{"compound": "Ru at the Σ11 (113)[1-10] symmetric tilt grain boundary in fcc Ir", "system": "substituting on the most compressed Ir site, one solute atom per 0.86 nm²", "method": "r2SCAN", "remark": "this method missed its lab check", "ΔE_seg (bulk Ir substitutional reference, negative = exothermic segregation) [eV]": -0.01}